According to r²SCAN, Zn3CuLa in P6_3/mmc has a ΔH_f of -0.3 eV per atom.
At the r²SCAN level, Rh2LiSi2 in P4/mbm shows a ΔH_f of -0.8 eV per atom.
According to r²SCAN, KNaO2H2 in I4/mcm has a ΔH_f of -1.4 eV per atom.
According to r²SCAN, Au9Ag2Ba in R-3m has a ΔH_f of -0.2 eV per atom.
At the r²SCAN level, Nb2YbRa3O9 in P-3m1 shows a ΔH_f of -3.2 eV per atom.
According to r²SCAN, ordered Rb0.5K0.5N3 in I422 has a ΔH_f of -0.2 eV per atom.
According to r²SCAN, CoGe3 in I4_1/acd has a ΔH_f of 0.1 eV per atom.
At the r²SCAN level, In2CuSc in Cmcm shows a ΔH_f of -0.3 eV per atom.